Ge2As2Te5 (P-3m1), ε_biax = +1.2% in the (0001) plane by rVV10 (remark: doubtful: the gap is so narrow that the bands may be inverted) → harmonic mean of the directional hole effective masses 0.128 m₀
thortveitite-type indium germanate (C2/m), ε_biax = +1.2% in the (010) plane by DFT (PBE) → longest Ge bond length in the first coordination shell 1.784 Å, lattice strain perpendicular to the (010) planes -1.453 %
ZnGeN2 (R-3m) by PET-OMat-S (machine-learned potential) → C44 23.36 GPa, Voigt-Reuss-Hill Poisson ratio ν_VRH 0.341, polycrystalline P-wave velocity 6.378 km/s, speed of sound (shear waves, polycrystal) 3.132 km/s, Debye temperature from elastic constants 488.4 K
PdNi3 (Cmmm) by DFT (PBE) → electronic DOS in a window of about ±0.2 eV centered on the Fermi energy 1.584 states/eV per atom, average Fermi velocity 2.471 10⁵ m/s, near-EF spin polarization -78.55 %, largest on-site spin moment 0.768 μ_B
Nb (Im-3m) by DFT (r2SCAN) → electronic DOS in a window of about ±0.2 eV centered on the Fermi energy 1.458 states/eV per atom, average Fermi velocity 5.809 10⁵ m/s
ordered MgSn0.5Ge0.5O3 (R3) by rigid-ion Morse (force field) → lowest zone-centre optic mode frequency (negative when imaginary) 179.7 1/cm
Ge3Si3N8 (P-6), +1% uniaxial strain along [0001] by DFT (PBEsol) → average transverse strain -0.199 %
GeSn2N4 (P21/m) by optB88-vdW → CBM effective mass 0.15 m₀